Q: What does GGA-PBEsol give for adsorbed atomic Cl on the (111) surface of Al (Fm-3m) (unreconstructed, with the B step (close-packed, with a triangular microfacet), on the vicinal (332) surface with terraces 13.1 Å wide, one Cl per 8.5 Å of step, with Cl at the step, bonded to 2 Al of the step's edge)?
A: The z − z(unrelaxed step edge) is 1.52 angstrom, the in-plane offset Δx from the unrelaxed step edge in the step-down direction is 0.89 angstrom and the minimum Cl-Al distance is 2.41 angstrom.

Q: What does GGA-PBEsol give for the W impurity on the (0001) surface of Ru (P6_3/mmc, No. 194) (tungsten replacing a surface-layer ruthenium atom at the foot of a close-packed B step with a triangular microfacet, one solute per 8.1 Å of step, on unreconstructed vicinal (01-19) with terraces of mean width 10.5 Å separated by alternating A and B steps)?
A: The z − z(unrelaxed step edge) is -2.04 angstrom, the in-plane offset Δx from the unrelaxed step edge in the step-down direction is 0.82 angstrom and the minimum W-Ru distance is 2.56 angstrom.

Q: What does GGA-PBEsol give for adsorbed atomic P on the (111) surface of Cu (Fm-3m) (unreconstructed, with the B step (close-packed, with a triangular microfacet), on the vicinal (332) surface with terraces 11.7 Å wide, one P per 7.6 Å of step, with P at the step, bonded to 1 Cu of the step's foot, 2 Cu of the step's edge and 2 Cu of the terrace)?
A: The z − z(unrelaxed step edge) is -0.29 angstrom, the in-plane offset Δx from the unrelaxed step edge in the step-down direction is 1.93 angstrom and the minimum P-Cu distance is 2.28 angstrom.